Simulation summary

A sheet of In6TeS2Se3 was studied in HSE06, where its computed largest eigenvalue gap in the neighborhood of the Fermi level equals 2.269 eV and its computed gap between the highest occupied and lowest unoccupied levels equals 2.269 eV.
Within HSE06, Cd-site Sn in wurtzite CdS (P6_3mc) (1 out of 24) is found to have a computed largest eigenvalue gap in the neighborhood of the Fermi level of 1.235 eV and a computed gap between the highest occupied and lowest unoccupied levels of 1.235 eV. Experiment gives undoped CdS (greenockite, P63mc) a band gap of 2.4 eV.